At the PBEsol level, LiBO2 (lithium metaborate) (#33) (window: 770 1250) shows a strength of the strongest infrared line between 770 and 1250 cm⁻¹ of 695 km/mol per formula unit, a strength per volume of all the infrared lines between 770 and 1250 cm⁻¹ of 82.07 km/mol per Å³, a share of the strongest infrared line between 770 and 1250 cm⁻¹ in the strength of all of 21 % and a highest vibration at Γ, without the longitudinal shift of 1108 cm⁻¹.